DFT results

r2SCAN shifted to the HSE06 gap with spin–orbit coupling gives AsClO₂Pb in #19 a refractive index at long wavelengths of 2.10, an electronic permittivity of 4.42, a refractive index at 589 nm of 2.18, a birefringence at long wavelengths of 0.037, a birefringence at 589 nm of 0.040 and a Abbe number of 19.
r²SCAN gives Y₃Cu₂CmO₈ in #99 a sizes of spin moments (with spin-orbit coupling, Cu) of 0.45 μB and a sizes of spin moments (with spin-orbit coupling, Cm) of 6.09 μB.
r²SCAN gives P₂PtZr₆ in #189 a formation energy of -1.0 eV per atom.
r²SCAN gives Ti2AlGe3 in Amm2 an elastic constant (C44) of 86.5 GPa, an elastic constant (C55) of 85.9 GPa and an elastic constant (C66) of 123 GPa.
r²SCAN gives Mg₂Pt₃Y in #123 a colour CIELAB (L*) of 84, a colour CIELAB (a*) of 0.00, a colour CIELAB (b*) of 7 and a colour CIELAB (C*) of 7.
r2SCAN+rVV10 gives Te₅Tl₄U in #87 a mean Bader basin volume (Tl) of 29.7 Å³, a mean Bader basin volume (U) of 23.5 Å³ and a mean Bader basin volume (Te) of 40.4 Å³.
r²SCAN gives Cu₃LaSc in #63 a unscreened plasma energy of free electrons of 3.77 eV, a least unscreened plasma energy over polarisations of 3.05 eV, a lowest plasmon of 12.26 eV, a plasmonic quality −ε1/ε2 at 633 nm of 1.1, a sunlight absorbed by an opaque piece of 33 % and a daylight through a 10 nm film of 45 %.
r²SCAN predicts that ordered Zr₀.₅Ti₀.₅IrAs in #6 has a r2SCAN gap without the coupling of 0.89 eV.
r2SCAN+U gives LiInUCl6 in P-31c a mean Bader basin volume (Li) of 3.8 Å³, a mean Bader basin volume (In) of 32.8 Å³, a mean Bader basin volume (U) of 19.1 Å³ and a mean Bader basin volume (Cl) of 34.7 Å³.
r2SCAN+rVV10 predicts that Tl2Hg2PaI6 in C2/m has a sizes of spin moments (with spin-orbit coupling, Pa) of 0.96 μB.
r²SCAN gives Au₂Ca₅Pt₂ in #64 a formation energy of -0.9 eV per atom.
r²SCAN gives BiNiTe in #198 a shear modulus of 43.8 GPa, a Young's modulus of 111 GPa, a Poisson ratio of 0.27, a density of 9.70 g/cm³, a hydrostatic bulk modulus of 80.9 GPa and a universal anisotropy index of 0.08.